Relaxed structures from a DFT study of C on As's site next to Ga on As's site in GaAs (F-43m)

They can include metastable forms and reference structures, such as a clean host or a free molecule. Learned potentials proposed many of the starting structures, and made any amorphous part.

A periodic cell (As126CGa129, net moment 1 μB), relaxed in HSEsol:
256
Lattice="-11.2598 11.2598 11.2598 11.2598 -11.2598 11.2598 11.2598 11.2598 -11.2598" pbc="T T T"
Ga 8.462 11.246 -8.442
As 9.878 9.823 -7.042
As 7.046 12.657 -7.038
Ga 5.626 5.634 -5.628
Ga 11.275 5.635 -5.628
Ga 8.446 8.443 -5.63
Ga 14.08 8.398 -5.638
Ga 11.271 11.242 -5.631
Ga 5.629 11.259 -5.629
As 15.532 6.919 -4.263
As 7.034 4.223 -4.221
As 4.221 7.044 -4.216
As 9.853 7.033 -4.227
As 12.684 9.826 -4.224
As 7.037 9.853 -4.222
As 4.226 12.673 -4.224
As 9.858 12.656 -4.222
Ga 5.627 2.811 -2.812
Ga 2.812 5.632 -2.812
Ga 8.446 5.627 -2.819
Ga 14.043 5.611 -2.835
Ga 11.254 8.441 -2.817
Ga 5.626 8.459 -2.803
Ga 2.822 11.269 -2.813
Ga 8.439 11.262 -2.811
Ga 5.626 14.085 -2.812
Ga 2.817 16.886 -2.813
As 12.675 1.418 -1.42
As 18.303 1.436 -1.429
As 4.22 4.22 -1.406
As 9.875 4.217 -1.434
As 15.466 4.244 -1.397
As 1.415 7.045 -1.4
As 7.034 7.032 -1.414
As 12.666 7.035 -1.413
As 4.227 9.879 -1.387
As 9.849 9.852 -1.411
As 7.03 12.674 -1.406
As 4.22 15.485 -1.401
As 1.411 18.294 -1.402
Ga 16.886 0.008 -0.007
Ga 2.81 2.811 0
Ga 8.458 2.813 -0.015
Ga 14.066 2.814 0.012
Ga 0.024 5.642 0.028
Ga 5.629 5.629 0
Ga 11.256 5.629 -0.005
Ga 8.438 8.44 -0.01
Ga 14.072 8.44 -0.003
Ga 2.821 8.455 0.005
Ga 0.003 11.267 0.002
Ga 5.62 11.306 0.037
Ga 11.252 11.262 -0.002
Ga 2.806 14.065 0.002
Ga 8.398 14.081 0.037
Ga 0.034 16.887 0.033
Ga 2.822 19.66 0.041
Ga 0.003 22.514 0.003
As 18.302 -1.402 1.4
As -1.407 1.405 1.406
As 4.221 1.399 1.409
As 9.851 1.401 1.406
As 15.484 1.411 1.41
As 1.422 4.22 1.425
As 7.045 4.219 1.398
As 12.659 4.227 1.415
As -1.4 7.048 1.423
As 4.224 7.037 1.409
As 9.848 7.04 1.403
As 15.476 7.04 1.417
As 7.024 9.843 1.389
As 1.408 9.857 1.409
As 12.662 9.854 1.403
As -1.41 12.671 1.408
As 9.842 12.672 1.404
As 1.45 15.477 1.446
As -1.4 18.294 1.411
As 1.412 21.1 1.412
As 4.22 12.731 1.454
As 6.958 15.462 1.461
As 4.204 18.217 1.468
Ga 2.821 -0.016 2.82
Ga 8.442 -0.012 2.817
Ga 14.071 -0.004 2.816
Ga 0.003 2.81 2.817
Ga 5.632 2.813 2.809
Ga 11.252 2.81 2.818
Ga 16.894 2.814 2.821
Ga -2.81 5.636 2.821
Ga 2.827 5.632 2.827
Ga 8.442 5.631 2.812
Ga 14.066 5.636 2.823
Ga 0.007 8.457 2.826
Ga 5.624 8.45 2.818
Ga 11.241 8.462 2.815
Ga -2.811 11.281 2.834
Ga 2.807 11.283 2.803
Ga 8.397 11.278 2.784
Ga 0.01 14.068 2.808
Ga -2.812 16.886 2.817
Ga 0.045 19.659 2.823
Ga 5.378 14.294 2.998
Ga 2.988 16.649 2.979
As 6.928 12.692 4.128
As 4.231 -1.436 4.227
As 9.821 -1.445 4.228
As 15.48 -1.409 4.221
As 1.413 1.398 4.224
As 7.036 1.403 4.219
As 12.655 1.397 4.223
As -1.405 4.22 4.225
As 4.232 4.219 4.231
As 9.848 4.223 4.223
As 15.479 4.223 4.225
As -4.214 7.048 4.228
As 1.411 7.038 4.227
As 7.037 7.04 4.221
As 12.652 7.049 4.223
As -1.382 9.885 4.231
As 4.215 9.863 4.214
As 9.82 9.883 4.213
As -4.226 12.681 4.233
As 1.467 12.734 4.223
As -1.397 15.485 4.219
C 4.174 15.454 4.163
As 1.476 18.215 4.201
Ga 5.188 16.801 5.168
Ga 3.011 14.305 5.375
Ga 8.355 14.038 5.505
Ga 11.24 -5.637 5.638
Ga 14.07 -2.819 5.629
Ga 5.625 -0.006 5.623
Ga 11.242 -0.021 5.629
Ga -2.81 2.809 5.631
Ga 2.812 2.814 5.634
Ga 8.441 2.812 5.629
Ga 14.067 2.811 5.63
Ga -5.628 5.635 5.63
Ga 0.002 5.63 5.631
Ga 5.639 5.632 5.637
Ga 11.255 5.632 5.632
Ga -2.8 8.465 5.63
Ga 2.823 8.451 5.623
Ga 8.442 8.452 5.627
Ga 14.065 8.451 5.631
Ga -5.632 11.265 5.633
Ga 0.044 11.312 5.621
Ga 5.633 11.273 5.617
Ga 11.241 11.275 5.626
Ga -2.81 14.09 5.628
Ga 8.415 -2.863 5.661
As 4.178 12.728 6.926
As 12.664 -7.036 7.038
As 7.033 -1.41 7.034
As 12.678 -1.398 7.036
As 4.222 1.403 7.036
As 9.847 1.403 7.035
As -4.22 4.223 7.035
As 1.4 4.219 7.045
As 7.047 4.224 7.046
As 12.664 4.224 7.036
As -1.406 7.04 7.036
As 4.224 7.041 7.037
As 9.851 7.043 7.039
As -4.222 9.857 7.038
As 1.409 9.859 7.025
As 7.032 9.861 7.029
As 12.653 9.862 7.039
As -7.044 12.661 7.047
As -1.402 12.677 7.03
As 1.467 15.462 6.956
As 9.87 -4.21 7.067
Ga 7.234 -7.119 7.188
Ga 11.239 -8.429 8.442
Ga 5.656 -2.856 8.419
Ga 2.817 -0.01 8.441
Ga 8.446 -0.004 8.448
Ga 5.631 2.812 8.442
Ga 11.256 2.815 8.443
Ga -2.815 5.632 8.445
Ga 2.815 5.632 8.441
Ga -5.632 8.447 8.445
Ga 0.002 8.452 8.438
Ga 5.633 8.451 8.441
Ga -2.81 11.266 8.438
Ga 2.812 11.298 8.396
Ga 8.445 11.268 8.427
Ga 0.041 14.083 8.396
Ga 8.436 -5.553 8.521
Ga 11.277 -2.796 8.452
Ga -0.014 2.814 8.457
Ga 8.458 5.631 8.459
Ga 11.26 8.446 8.45
Ga -8.451 11.249 8.46
Ga 5.515 14.026 8.453
As 12.653 -9.849 9.847
As 4.225 -1.44 9.825
As 1.407 1.402 9.848
As 12.664 1.409 9.845
As 4.223 4.223 9.848
As -4.226 7.037 9.849
As 1.407 7.043 9.846
As -1.406 9.857 9.847
As 4.221 9.885 9.82
As 9.849 9.861 9.848
As 9.873 -7.008 9.879
As 7.046 -4.166 9.922
As 9.857 -1.401 9.86
As 7.036 1.405 9.85
As -1.433 4.218 9.873
As 9.872 4.225 9.872
As 7.039 7.042 9.853
As -7.045 9.828 9.874
As -4.222 12.659 9.855
Ga 5.629 -0.017 11.246
Ga 2.816 8.463 11.242
Ga 8.456 -8.425 11.261
Ga 5.635 -5.62 11.273
Ga 8.455 -2.77 11.307
Ga 2.817 2.811 11.252
Ga 8.445 2.815 11.26
Ga -5.625 5.634 11.27
Ga -0.003 5.63 11.253
Ga 5.629 5.632 11.258
Ga -2.814 8.443 11.25
Ga 8.452 8.445 11.259
Ga -5.633 11.246 11.266
Ga 0.003 11.264 11.251
As 7.039 -7.034 12.674
As 7.034 -1.381 12.698
As 4.221 1.399 12.656
As 1.41 4.224 12.657
As 7.035 4.224 12.665
As -1.413 7.036 12.661
As 4.218 7.048 12.656
As -4.223 9.831 12.676
As 1.403 9.853 12.663
Ga -2.827 5.605 14.039
Ga 5.629 -2.811 14.082
Ga 2.812 -0.001 14.072
Ga 0.002 2.815 14.064
Ga 5.627 2.813 14.069
Ga 2.811 5.634 14.07
Ga -5.636 8.403 14.069
Ga -0.006 8.438 14.073
Ga 5.628 8.448 14.069
As 4.218 -1.403 15.486
As 1.404 1.411 15.48
As -1.415 4.22 15.464
As 4.219 4.224 15.48
As -4.258 6.928 15.514
As 1.397 7.031 15.485
As 7.036 7.039 15.478
Ga 2.812 2.814 16.893
As 4.217 -4.219 18.296
As -1.449 1.449 18.272

A periodic cell (As126CGa129, charge -1), relaxed in HSEsol:
256
Lattice="-11.2598 11.2598 11.2598 11.2598 -11.2598 11.2598 11.2598 11.2598 -11.2598" pbc="T T T"
Ga 11.261 11.256 -11.258
Ga 8.463 11.247 -8.45
As 9.877 9.823 -7.044
As 7.047 12.659 -7.043
Ga 5.628 5.633 -5.629
Ga 11.277 5.629 -5.623
Ga 8.446 8.443 -5.631
Ga 14.082 8.386 -5.627
Ga 11.271 11.239 -5.63
Ga 5.633 11.263 -5.632
As 15.526 6.909 -4.254
As 7.034 4.221 -4.219
As 4.223 7.043 -4.214
As 9.851 7.032 -4.226
As 12.682 9.822 -4.224
As 7.037 9.854 -4.222
As 4.23 12.677 -4.225
As 9.858 12.656 -4.222
Ga 16.778 2.897 -2.885
Ga 5.627 2.809 -2.809
Ga 8.445 5.627 -2.816
Ga 14.041 5.602 -2.813
Ga 11.25 8.441 -2.813
Ga 5.626 8.459 -2.802
Ga 2.827 11.273 -2.814
Ga 8.437 11.265 -2.809
Ga 5.626 14.087 -2.81
Ga 2.815 16.887 -2.81
As 18.256 1.466 -1.456
As 12.666 1.412 -1.413
As 4.22 4.219 -1.403
As 9.873 4.216 -1.431
As 15.426 4.222 -1.366
As 1.417 7.042 -1.399
As 7.034 7.034 -1.41
As 12.657 7.037 -1.41
As 4.228 9.88 -1.385
As 9.846 9.854 -1.409
As 7.029 12.676 -1.402
As 4.218 15.485 -1.397
As 1.408 18.297 -1.401
Ga 16.896 0.028 -0.026
Ga 2.81 2.807 0.001
Ga 8.457 2.812 -0.012
Ga 14.043 2.819 0.029
Ga 0.019 5.631 0.02
Ga 5.628 5.63 0.003
Ga 11.252 5.63 0.002
Ga 16.883 5.629 -0.008
Ga 8.435 8.446 -0.003
Ga 14.07 8.438 -0.001
Ga 2.821 8.452 0.005
Ga 0 11.261 0.001
Ga 5.619 11.306 0.042
Ga 11.25 11.263 0
Ga 2.807 14.063 0.008
Ga 8.4 14.081 0.043
Ga 0.035 16.887 0.035
Ga 2.825 19.655 0.048
As 18.297 -1.396 1.395
As 4.222 1.396 1.412
As 9.846 1.398 1.41
As 15.478 1.408 1.409
As 21.106 1.41 1.396
As 1.424 4.219 1.425
As 7.044 4.219 1.402
As 12.639 4.224 1.432
As -1.4 7.042 1.418
As 4.227 7.04 1.414
As 9.844 7.043 1.408
As 15.478 7.036 1.412
As 1.409 9.855 1.409
As 7.027 9.851 1.398
As 12.662 9.854 1.404
As -1.402 18.297 1.409
As 1.411 21.099 1.412
As 4.222 12.731 1.461
As 1.449 15.476 1.45
As 6.96 15.459 1.469
As 4.204 18.209 1.477
Ga 2.823 -0.023 2.824
Ga 8.441 -0.017 2.82
Ga 14.073 -0.001 2.814
Ga 0.001 2.807 2.811
Ga 5.633 2.81 2.813
Ga 11.24 2.811 2.83
Ga 16.892 2.814 2.812
Ga 2.827 5.63 2.828
Ga 8.438 5.635 2.818
Ga 14.063 5.636 2.82
Ga 0.004 8.452 2.822
Ga 5.622 8.46 2.824
Ga 11.237 8.468 2.82
Ga -2.814 11.273 2.828
Ga 2.806 11.282 2.807
Ga 8.387 11.298 2.803
Ga 0.007 14.063 2.808
Ga -2.811 16.887 2.816
Ga 0.047 19.655 2.825
Ga 5.39 14.28 3.018
Ga 2.993 16.636 2.994
As 4.231 -1.447 4.232
As 9.822 -1.449 4.229
As 15.485 -1.407 4.22
As 1.411 1.396 4.223
As 7.034 1.398 4.224
As 12.653 1.395 4.225
As -1.404 4.219 4.221
As 4.233 4.219 4.234
As 9.839 4.225 4.233
As 15.478 4.222 4.222
As -4.215 7.043 4.224
As 1.414 7.04 4.227
As 7.036 7.046 4.226
As 12.651 7.051 4.224
As -1.386 9.88 4.229
As 4.223 9.878 4.224
As 9.821 9.891 4.217
As -4.226 12.677 4.23
As 1.46 12.731 4.223
As 6.96 12.724 4.163
C 4.172 15.439 4.173
As -1.398 15.485 4.219
As 1.476 18.209 4.204
Ga 5.199 16.764 5.2
Ga 3.017 14.28 5.39
Ga 14.078 -2.816 5.627
Ga 5.626 -0.016 5.627
Ga 11.243 -0.024 5.63
Ga -2.81 2.809 5.628
Ga 2.812 2.81 5.633
Ga 8.438 2.81 5.635
Ga 14.066 2.811 5.629
Ga -5.629 5.633 5.628
Ga 0.002 5.63 5.629
Ga 5.638 5.635 5.639
Ga 11.253 5.636 5.634
Ga -2.803 8.459 5.627
Ga 2.824 8.459 5.623
Ga 8.439 8.465 5.633
Ga 14.064 8.452 5.634
Ga -5.633 11.263 5.633
Ga 0.041 11.306 5.62
Ga 5.632 11.31 5.633
Ga -2.811 14.087 5.627
Ga 8.424 -2.875 5.663
As 12.663 -7.037 7.037
As 7.034 -1.422 7.035
As 12.689 -1.392 7.036
As 4.223 1.398 7.035
As 9.847 1.399 7.037
As -4.22 4.221 7.035
As 1.401 4.219 7.044
As 7.047 4.225 7.048
As 12.662 4.224 7.037
As -1.411 7.034 7.035
As 4.225 7.046 7.037
As 9.85 7.049 7.041
As 15.477 7.039 7.037
As -4.223 9.854 7.038
As 1.397 9.851 7.028
As 7.031 9.876 7.032
As -7.044 12.659 7.048
As -1.403 12.676 7.03
As 4.162 12.724 6.961
As 1.468 15.459 6.961
As 9.896 -4.202 7.064
Ga 7.176 -7.12 7.177
Ga 11.232 -8.435 8.438
Ga 14.071 -5.631 8.446
Ga 5.662 -2.875 8.424
Ga 11.29 -2.792 8.445
Ga 2.819 -0.017 8.442
Ga 8.447 -0.014 8.448
Ga 5.634 2.81 8.438
Ga 11.256 2.813 8.444
Ga -2.817 5.627 8.446
Ga 2.817 5.635 8.439
Ga -5.632 8.443 8.447
Ga -0.004 8.446 8.435
Ga 5.632 8.465 8.44
Ga -2.81 11.265 8.438
Ga 2.802 11.298 8.388
Ga 8.429 11.307 8.43
Ga 0.042 14.081 8.4
Ga 8.451 -5.588 8.452
Ga -0.013 2.812 8.458
Ga 8.458 5.635 8.459
Ga 11.256 8.456 8.454
Ga -8.45 11.247 8.463
As 4.228 -1.449 9.823
As 1.41 1.398 9.847
As 7.036 1.399 9.848
As 12.664 1.408 9.848
As 4.232 4.224 9.84
As 1.407 7.043 9.845
As -1.41 9.854 9.847
As 4.216 9.891 9.821
As 9.84 9.878 9.841
As 9.871 -7.009 9.871
As 7.063 -4.202 9.896
As 9.858 -1.41 9.858
As -1.432 4.216 9.874
As 9.871 4.225 9.872
As -4.227 7.032 9.852
As 7.04 7.049 9.851
As -7.044 9.823 9.878
As -4.223 12.656 9.859
Ga 8.437 -8.435 11.232
Ga 5.629 -0.024 11.244
Ga 2.829 2.811 11.241
Ga 2.819 8.468 11.238
Ga 8.445 -2.792 11.291
Ga 8.444 2.813 11.257
Ga -5.624 5.629 11.278
Ga 0.001 5.63 11.252
Ga 5.633 5.636 11.253
Ga -2.814 8.441 11.25
Ga 8.453 8.456 11.257
Ga -5.631 11.239 11.271
Ga -0.001 11.263 11.251
As 1.431 4.224 12.64
As 7.036 -7.037 12.664
As 7.035 -1.392 12.69
As -1.414 1.412 12.667
As 4.224 1.395 12.653
As 9.847 1.408 12.665
As 7.036 4.224 12.663
As -1.411 7.037 12.658
As 4.223 7.051 12.652
As -4.225 9.822 12.683
As 1.404 9.854 12.663
Ga 0.028 2.819 14.044
Ga -2.814 5.602 14.042
Ga 8.445 -5.631 14.071
Ga 5.626 -2.816 14.079
Ga 2.813 -0.001 14.074
Ga 5.628 2.811 14.067
Ga 2.82 5.636 14.064
Ga -5.628 8.386 14.083
Ga -0.001 8.438 14.071
Ga 5.633 8.452 14.064
As -1.367 4.222 15.426
As 4.219 -1.407 15.486
As 1.408 1.408 15.478
As 4.221 4.222 15.479
As -4.255 6.909 15.527
As 1.411 7.036 15.479
As 7.036 7.039 15.477
Ga -2.886 2.897 16.779
Ga -0.026 0.028 16.897
Ga 2.811 2.814 16.893
Ga -0.009 5.629 16.884
As 1.394 -1.396 18.298
As -1.457 1.466 18.256
As 1.395 1.41 21.107
